## the gas-phase dissociative ionization e⁻ + VOCl2 → VCl2⁺ + O + 2 e⁻
PBE0-D3(BJ)//ωB97X-D3(BJ) results
remark: not checked against measurements
thermochemical threshold at 0 K: 14.55 eV

## gaseous AlCl2(OH2)⁻, singlet, in loosely held pieces, anion of: aquadichloroaluminium
ωB97X-D3(BJ) results
Hirshfeld charge q(Al): -0.10 e
charge on each chlorine atom by Hirshfeld partitioning: -0.38 e

## MoI3(ads) on Mo(321)
detailed balance with unit sticking on rev-vdW-DF2 results
remark: this method missed its lab check on binding energies; a bond is so stretched that an adsorbate may be little more than its pieces; some starts fell apart, so it may be short-lived
log10 k_des(200 °C) in s⁻¹: -69.3
log10 k_des(300 °C) in s⁻¹: -54.0
log10 k_des(400 °C) in s⁻¹: -43.4

## rhodium (Fm-3m), Rh-vacancy-assisted migration of Rh-site Ti, path: the lowest for long-range travel
r²SCAN results
remark: a rival form or path lies close; the same calculation in PBEsol missed its lab check
migration volume (positive if pressure raises the barrier): 2.6 Å^3
dE_m/dε for in-plane biaxial strain, (111) plane (ε > 0 in tension, min. over orientations): -104 meV/%
biaxial strain sensitivity of the activation energy for migration, (111) plane, tension positive, signed maximum over orientations: -36 meV/%
(∂Em/∂ε)_min over orientations, uniaxial stress along [100], tension positive: -107 meV/%
largest (most positive) strain coefficient of the migration energy among orientations, under uniaxial tension along [100]: 27 meV/%

## bare Mo(110) vs. amorphous Si3N4, NH2 and NH densities 4.3 and 4.3 nm⁻², initial uptake of Mo(CO)6 after the inhibitor ethanol (100 Pa; a layer with a one-molecule gap in each cell wherever it stays), precursor gas at 10 Pa
transition-state theory on rev-vdW-DF2//r2SCAN+rVV10 (no better than guessing on published processes) results
remark: this method missed its lab check on sticking probabilities; first steps on ideal surfaces, not a film's selectivity; one patch of a glass that a learned potential made; the slab has a lower form; this approach missed its lab check on selectivity; uptake on Mo(110) is rough; uptake on Si3N4 is rough
log10 of the ratio of the uptake rate on Mo(110) to that on Si3N4 at 150 °C: 13.2
log10 of the ratio of the uptake rate on Mo(110) to that on Si3N4 at 250 °C: 11.5
log10 of the ratio of the uptake rate on Mo(110) to that on Si3N4 at 350 °C: 10.3

## Ca-doped tetragonal (P42/nmc) Hf0.5Zr0.5O2 with Ca on 3.12% of cation sites and compensating vacancies on 1.56% of O sites, lattice-matched to the polar phase's (001) plane under 0% biaxial strain, own minimum-energy orientation, cation disorder from a single Zr16Hf15CaO63 SQS
LDA results
remark: the same calculation in r2SCAN+rVV10 missed its lab check; functionals disagree widely
one third of the trace of the static dielectric tensor at fixed strain: 50.5
clamped out-of-plane static dielectric constant with the c axis lying in the film plane: 64.7
smallest principal static relative permittivity, strain-clamped: 20.2
second-largest principal static permittivity at constant strain: 63.9
largest eigenvalue of the static dielectric tensor at fixed strain: 67.3

## Ru(10-11) with adsorbed cyclo-C(CH2CH2)CHCHCHCH
optB88-vdW//rev-vdW-DF2 results
remark: the same calculation in rev-vdW-DF2 missed its lab check
formation energy relative to CH4(g) and H2(g): 4.82 eV

## α-cristobalite SiO2(101) with a single-silanol density of 4.9 nm⁻², band of the O-H stretch of OH bonded to Hf and Si (one mode per cell) at the reacting site after the step O-HfCl3* + H2O → O-HfCl2(OH)* + HCl (earlier: HfCl4 binds at O-H and loses Cl as HCl), 1.6 nm² per periodic cell
rev-vdW-DF2 results
remark: the product may have lower forms
average bond length for the stretching mode: 0.979 Å

## amorphous Si3N4 with 4.3 NH2 and 4.3 NH per nm², carrying the product of Mo(CO)6 → Mo(CO)5* + CO, reaction Mo(CO)5* + H2 → Mo(CO)5(H2) (which leaves the surface), in-plane cell area 1.16 nm²
optB88-vdW//r2SCAN+rVV10 results
remark: not checked against measurements; its edge-sharing tetrahedra may be unusually reactive; one patch of a glass that a learned potential made; the slab has a lower form
Ea from the adsorbed state: 1.03 eV
ΔE‡ relative to the separated reactants: 0.90 eV
energy of the adsorbed products relative to the separated reactants: 0.53 eV
ΔE_rxn (separated reactants → separated products): 1.29 eV
ΔE_des (gaseous product): 0.76 eV

## beta-Ga2O3 (C2/m), Au on Ga's site, in its lowest form at each charge
r²SCAN results
remark: the supercell may bias an open shell's anisotropy; not checked against measurements
strain derivative of the defect formation energy, dE_f/dε, for biaxial tension in the (001) plane, q = +1, EF at the VBM: -97 meV/%
linear coefficient of E_f(ε) for uniaxial stress in the [100] direction, ε > 0 in tension, charge state +1, εF at the VBM: 14 meV/%

## gaseous CuBr2, name: copper dibromide
B2GP-PLYP-D3(BJ)//ωB97X-D3(BJ) results
vertical ionisation energy (VIE): 9.33 eV

## amorphous phase of Al2O3, reaction Al-O + H2S → Al-SH + H-O of one molecule with one Al-O bond, one representative bond, d(Al–O) = 1.82 Å, forming ∠Al–O–Al = 118° and 132°, attacked Al bound to 5 O, leaving O to 3 Al
PBE0-D3(BJ) on r2SCAN+rVV10 geometries results
remark: a learned potential made the glass
computed HOMO–LUMO gap at Γ of the initial molecule-free cell: 6.23 eV
computed Eg(Γ) of the cell in the reactant complex: 6.24 eV

## gas-phase reaction Ru(tmm)(CO)2 + SiH(OSiH3)3 → RuH(Si(OSiH3)3)(tmm)(CO)2, second reactant: a molecular model of a hydride; surface modeled: silica; tmm: trimethylenemethane
PBE0-D3(BJ)//ωB97X-D3(BJ) results
remark: not checked against measurements; a species has a lower, rearranged form; the bond is only partly broken in the product
ΔrH(298 K): -129.4 kJ mol⁻¹

## gas-phase reaction GeEt4 + NH3 → GeEt3(NH2) + C2H6
PBE0-D3(BJ) results
modulus of the imaginary harmonic frequency of the transition structure: 567 cm^-1
dTS(N-H), breaking bond: 1.096 Å
dTS(Ge-C), breaking bond: 2.602 Å
internuclear distance of the partially formed C-H bond in the activated complex: 1.705 Å
internuclear distance of the partially formed Ge-N bond in the activated complex: 2.052 Å

## the aqueous cleavage of the Si-F bond of Si(OH)3-F by water (helped by F⁻), 3 further explicit waters, etchant at 1 mol/L, associative path
ωB97M-V/C-PCM//B3LYP-D4 results
remark: this method missed its lab check
activation free energy at 25 °C (largest rise from the reactants or any earlier minimum): 57.3 kJ mol⁻¹
log10 of the per-bond transition state theory rate in s⁻¹ at 25 °C in 1 M etchant: 2.8

## one N atom replacing one O atom in a-InGaZnO4 at a reduced density of 4.75 g/cm³, where the host O had one 2.06 Å bond to Zn and two bonds to In of 2.07 and 2.09 Å
HISS results
remark: a learned potential made the glass; not checked against measurements, and a related check on crystals missed; a single hole may be bound too weakly; one site in one model
effective electron–electron correlation energy U: 0.77 eV

## rearranged, initially bare monoclinic HfO2(001) surface at an adsorbed HF coverage of 17.1 nm⁻², 1.05 nm² slab cell
r2SCAN+rVV10 results
remark: a rebuilt layer, which a real surface needn't reach
mean Bader charge of added H bonded to 1 O: 0.64 e
average H-O distance for added H with 1 bonded O neighbors: 0.977 Å

## orthorhombic Pbca (antipolar) HfO2 doped with Sn at a 6.25% cation-site fraction and made O-deficient by uncompensated vacancies on 1.56% of O sites, fully relaxed Hf30Sn2O63 supercell, one special quasi-random structure
HSE06 on r2SCAN+rVV10 geometries results
remark: not checked against measurements
computed electronic band gap (counting any defect levels): 3.65 eV

## the gas-phase reaction ZnMe(NHiPr) → ZnMe + NHiPr
a collision-limit estimate on ωB97M(2)//PBE0-D3(BJ) results
remark: not checked against measurements
log10 of an upper bound on the high-pressure rate constant in s⁻¹ at 200 °C: -19.1
log10 of an upper bound on the high-pressure rate constant in s⁻¹ at 300 °C: -12.5
log10 of an upper bound on the high-pressure rate constant in s⁻¹ at 400 °C: -8.0

## dangling bond on Ge bonded to three Ge atoms near the interface of nitrogen-incorporated GeO2 on Ge(001), Ge side, 0.9 Å from interface 1, Fermi level at the top of the Ge valence band, w.r.t. H2 molecules
HISS results
remark: one site in one model; not checked against measurements
ΔEf (q = +1) from the H-terminated site: 1.23 eV
ΔEf (q = 0) from the H-terminated site: 0.88 eV
ΔEf (q = -1) from the H-terminated site: 1.16 eV

## InCl3 adsorbed on Ir(111), with a quarter layer of O in fcc hollows (2×2), coverage 0.98 per nm², intact
rev-vdW-DF2 results
remark: partly dissociated, with a bond stretched by over 18%
shortest interfacial In-Ir bond, adsorbate In to substrate Ir: 2.69 Å

## HN(CH3)2 adsorbed on Si/Ti-terminated Ti5Si3(0001)
detailed balance with unit sticking on rev-vdW-DF2 results
remark: this method missed its lab check on binding energies; the program warned about an electronic state
log10 k_des(200 °C) in s⁻¹: 2.8
log10 k_des(300 °C) in s⁻¹: 5.2
log10 k_des(400 °C) in s⁻¹: 6.8

## aqueous cleavage of the Si-O bond of Si(OH)2-O in the ring Si(OH)2O(Si(OH)2O)2 (a cluster model of strained SiO2) by acid hydrolysis with H3O⁺, explicit solvation by 3 further H2O, 1 mol dm⁻³ etchant, by an associative mechanism
ωB97M-V/C-PCM//B3LYP-D4 results
remark: this method missed its lab check; the change with temperature is unreliable; probably too high, as the hydronium must stay beside the bond
log10 of the per-bond transition state theory rate in s⁻¹ at 80 °C in 1 M etchant: -1.4
log10 of the per-bond transition state theory rate in s⁻¹ at 160 °C in 1 M etchant: -0.9

## a regular Al-O bond near the interface of Al2O3 on As-terminated In0.5Ga0.5As(001), 1.0 Å into the amorphous Al2O3 from interface 1, the upper As-terminated (001) face of In0.5Ga0.5As against Al2O3, total charge 0, reaction: Al-O + H2O → Al-OH + H-O
HISS + transition-state theory with a kT/h prefactor results
remark: one path at one site in one model; the bonds that change differ from those named; not checked against measurements
log10(k_rev/s⁻¹) with zero-point energy correction at 125 °C: -22.3
log10(k_rev/s⁻¹) with zero-point energy correction at 400 °C: -7.7

## diamond cubic Si (Fd-3m), Se on Si's site next to interstitial H, charge +1, atom: Si with 3 Si at 2.34 to 2.36 Å and 1 Se at 2.44 Å, 2.4 Å from the defect
r2SCAN ΔSCF results
remark: such values missed their lab check; one k-point can split like atoms by about 0.3 eV; the frozen core may make Si's shifts 10 to 20% too large
Si 2p binding energy shift with respect to the pristine bulk: 1.10 eV
Si 2p initial-state CLS vs. defect-free bulk: 1.12 eV
core-hole screening component of the silicon 2p XPS chemical shift vs. the defect-free crystal: -0.02 eV

## β-Ga2O3 (C2/m) with Sc on 1.67% of the Ga sites (6.3×10²⁰ cm⁻³), periodic array of neutral dopants, site beside 6 O, at the undoped r2SCAN lattice, no spin-orbit coupling
LAK on r2SCAN geometries results
remark: the same calculation in HSE06 missed its lab check
computed doped-minus-undoped band gap difference using the host-like band edges: 0.065 eV

## the gas-phase dissociative electron attachment e⁻ + CF3CH=CF2 → CF2CHCF2 + F⁻, parent molecule: 1,1,3,3,3-pentafluoropropene
r2SCAN-D4//ωB97X-D3(BJ) results
remark: not checked against measurements
thermochemical threshold at 0 K: 1.51 eV

## an interstitial H2 molecule in amorphous In-Ga-Zn oxide (In:Ga:Zn = 10:1:1), Fermi level at the conduction band minimum, against H2 gas
DD-PBE0 results
remark: a learned potential made the glass; not checked against measurements
standard deviation of the formation energy of intact H2 over void-adjacent sites in charge state 0: 0.16 eV

## Sc in place of one Al atom 2.5 Å below the Al/Sc-terminated Al3Sc(111) surface
rev-vdW-DF2 results
remark: this method missed its lab check on pure metals
energy to replace one aluminum atom with scandium using the elemental solids as reservoirs: 0.66 eV
segregation energy relative to the equivalent site 4.9 Å below the surface (negative if this site is favored): -0.09 eV

## AlN(10-10), with one F on each top Al and one H on each top N, after replacing 6.5 N per nm² by 3 F each, reaction N(surface) + 3 HF(g) → 3 F(surface) + NH3(g), 0.93 nm² cell
rev-vdW-DF2//r2SCAN+rVV10 results
remark: not checked against measurements; a rebuilt layer, which a real surface needn't reach
integral reaction energy at this coverage, averaged from zero coverage: -3.03 eV
average ΔE of reaction over the coverage range from 4.3 per nm² to the present coverage: -3.75 eV

## regular O atom near the a-SiO2/a-InGaZnO4 interface, 4.3 Å into the amorphous InGaZnO4 from interface 2, total charge +1, reaction: O-H → H on another O, sought towards the channel's middle
HSE06 results
remark: one path at one site in one model; the products have a lower arrangement; not checked against measurements
reverse barrier: 0.50 eV
reaction energy: -0.12 eV

## SiH4 adsorbed on Ni/Si-terminated NiSi(111) precovered with 1.9 (Cp) per nm², 1.54 nm² cell
RPBE//rev-vdW-DF2 results
remark: the same calculation in rev-vdW-DF2 missed its lab check on clean surfaces
adsorption energy E_ads (negative = bound): 0.05 eV